Simulation summary

Formula & Space group & Case & Method & Remark & Result \\
\hline
monoclinic hafnium oxide & P2$_{1}$/c & interstitial hydrogen complexed with a scandium substitutional on hafnium (H$_{i}$–Sc$_{Hf}$), charge -1, spin 1/2, about C1 symmetry, nucleus: H with 1 O at 0.99 Å, 1 Hf at 2.35 Å and 1 Sc at 2.38 Å, part of the defect, 2.35 Å from the atom with the most spin & PBEsol on HSE06 geometries & this charge is never the stable one & ¹H Fermi contact coupling 0.63 MHz; axial component b of the ¹H hyperfine tensor (with A∥ = a + 2b) 9.52 MHz; Voronoi spin population of the atom 0.152 electrons \\
cubic GaAs (gallium arsenide) & F-43m & Ge on Ga's site at the As core of the Lomer edge dislocation, Burgers vector 1/2⟨110⟩, line along ⟨110⟩, glide plane (001), core structure: 5/7 ring, one defect per 16.0 Å of line & HSE06 on r2SCAN geometries & the same calculation in r2SCAN missed its lab check in Si; includes the potential of a charged line, which depends on the cell; the crystal between the cell's cores is strongly sheared & dislocation binding energy of the defect with charge +1, positive if attractive 0.05 eV \\
a-InGaZnO (In:Ga:Zn = 5:1:3) & - & O atom (bonded to 2 In and 2 Zn; 3.98 Å from the defect) at an O vacancy with one H 2.5 Å away (charge -1; as H on metal; the missing O was bonded to 2 In, 1 Ga and 1 Zn; the metals nearest to the vacant site are In at 1.8 Å, In at 1.9 Å, In at 2.7 Å, In at 3.3 Å and Ga at 3.6 Å) & HSE06 on r2SCAN geometries & such values missed their lab check; a learned potential made the glass; it may ionize in a larger cell; metals trap two of the electrons, and in HSE06 such forms are almost never as stable as charge +1 & oxygen-17 quadrupolar coupling C_Q -2.16 MHz \\
MoS$_{2}$ multilayer of 6 layers in the AbA BcB CaC BcB CaC BcB stacking order & - & site order: bottom to top, uppercase = anion & HSE06 on r2SCAN+rVV10 geometries & not checked against measurements & layer 6 contribution to the VBM (layers counted from the bottom) 4 %; conduction band minimum at K relative to the top vacuum level -4.265 eV; CBM weight on layer 1 from the bottom 100 %; CBM weight on layer 2 from the bottom 0.00 %; CBM weight on layer 3 from the bottom 0.00 %; CBM weight on layer 4 from the bottom 0.00 % \\
beta-gallium oxide & C2/m & interstitial chlorine (Cl$_{i}$) & r2SCAN with HSE06 band edges & a lower state may be missing; the carriers may be the host's own; a charge may not be stable; the host's gap may be too narrow & E(+/2+) - E$_{VBM}$ 0.55 eV; E$_{CBM}$ - E(+/2+) 3.64 eV \\
α-cristobalite SiO$_{2}$(101) surface with 4.9 single silanol groups per nm² & - & band of the O-H stretch of weakly hydrogen-bonded OH bonded to Si (the higher in wavenumber of 2 such; 2 modes per cell) at the reacting site before the step O-SiMe3* + Al2Me6 → O-Al2Me5* + SiMe4 (earlier: SiMe3(NMe2) binds at O-H and loses NMe2 as HNMe2), computational cell 1.6 nm² in area & PBEsol & such values missed their lab check in r2SCAN+rVV10 & intensity-weighted average harmonic wavenumber 3575 cm⁻¹ \\
substitutional Fe on the Hf site in freestanding 1T-HfSe$_{2}$ monolayer & - & - & r2SCAN+rVV10 with spin–orbit coupling & a shallow level, mostly set by the cell's size; depends on the cell's size; such values missed their lab check & E(-/0) - E$_{VBM}$ 0.19 eV; E$_{CBM}$ - E(-/0) 0.60 eV; ε(0/-1) vs. vacuum -5.53 eV \\
Zn_Al near the a-Al$_{2}$O$_{3}$/a-InGaZn$_{4}$O$_{7}$ interface & - & 1.9 Å from interface 2 in a-Al$_{2}$O$_{3}$, coordinated by 5 O & HSE06 & one site in one model; shallow levels aren't counted & lowest-formation-energy charge state with the Fermi level at the valence band edge of amorphous InGaZn$_{4}$O$_{7}$ 1 e; stable charge state with the Fermi level at the conduction band minimum of a-InGaZn$_{4}$O$_{7}$ -1 e \\
MoO$_{2}$(acac)2 adsorbed on Mo(110) precovered with 14.3 Al per nm² & - & 1.75 nm² cell, acac: acetylacetonate & rev-vdW-DF2 & - & shortest Mo–Al bond length between adsorbate and surface 2.68 Å; shortest C–Al bond length between adsorbate and surface 2.06 Å; shortest O–Al bond length between adsorbate and surface 1.78 Å; r$_{max}$(C–C), adsorbate-internal bonds 1.54 Å; longest Mo-O bond length in the adsorbate 2.25 Å; longest C-O bond length in the adsorbate 1.52 Å \\
SiH$_{2}$CH$_{3}$* dissociation to CH$_{3}$* and SiH$_{2}$* on the mixed Ni/Si termination of NiSi(010) (b < a < c setting) & - & - & harmonic transition-state theory on r2SCAN+rVV10//rev-vdW-DF2 & the same calculation in rev-vdW-DF2 missed its lab check on barriers; a bond is so stretched that an adsorbate may be little more than its pieces & log10 of the forward rate coefficient in s⁻¹ at 200 °C 3.7; log10 of the forward rate coefficient in s⁻¹ at 300 °C 5.3; log10 of the forward rate coefficient in s⁻¹ at 400 °C 6.4 \\
a-InZnO (In:Zn = 1:1) & - & O atom (bonded to 2 In and 2 Zn; to 1 In and 2 Zn without the defect; 3.68 Å from the defect) at interstitial H (charge +1; as a hydroxyl; nearest metals Zn at 2.5 Å, In at 2.6 Å, In at 2.6 Å, In at 2.7 Å and In at 3.1 Å) & HSE06 on r2SCAN geometries & such values missed their lab check; a learned potential made the glass; includes a lasting rearrangement of the glass & oxygen-17 quadrupolar coupling C_Q -2.32 MHz \\
acetic acid adsorbed on Ge(110), with one H on each top Ge atom & - & molecular adsorption, coverage 0.74 nm⁻² & HSE06-D3//r2SCAN+rVV10 & not checked against measurements & adsorption energy, defined as E(adsorbate/surface) − E(surface) − E(free adsorbate) -0.27 eV \\
4H-silicon carbide & - & titanium substitutional on silicon complexed with a sulfur substitutional on carbon (TiSi–SC), 4H polytype, charge 0, spin 1, on the quasi-cubic site of C and the quasi-cubic site of Si, about C3v symmetry, nucleus: Si with 3 C at 1.84 to 1.86 Å and 1 S at 2.16 Å, 3.73 Å from the atom with the most spin, mean of 3 alike & PBEsol on HSE06 geometries & - & Voronoi spin population of the atom 0.039 electrons \\
dissociation of adsorbed AlH$_{3}$Cl into AlH$_{3}$* and Cl* on Al-terminated ZrAl$_{3}$(110) (D0₂₃ structure) & - & - & r2SCAN+rVV10//rev-vdW-DF2 & the same calculation in rev-vdW-DF2 missed its lab check & forward activation barrier from the adsorbed reactant 0.21 eV \\
clean Au(111) & - & reaction SiH4 → SiH3* + H* (dissociative adsorption), slab model with a 1.16 nm² lateral cell & r2SCAN+rVV10 & not checked against measurements & adsorption energy before reaction (negative if bound) -0.33 eV; ΔE$_{rxn}$ from the separated reactants to the product -0.37 eV; E$_{rxn}$ at the most stable site found (product vs. separated reactants) -0.45 eV \\
O-doped Ge (Fd-3m, 3.12 at.% substitutional O, 1.4×10²¹ cm⁻³) & - & periodic array of neutral dopants, at the undoped r2SCAN lattice, site symmetry mm2, no spin-orbit coupling, conduction band edge taken at L & HSE06 on r2SCAN geometries & not checked against measurements; the host is distorted throughout the cell; another form is close in energy, and other methods may prefer it; its carriers are neither clearly free nor bound & doping-induced energy shift of the fourth-lowest CBM-derived level 0.237 eV; spectral weight of the fourth-lowest level into which the conduction band edge splits 15 %; shift on doping of the fifth-lowest level into which the conduction band edge splits 0.401 eV; spectral weight of the fifth-lowest level into which the conduction band edge splits 15 % \\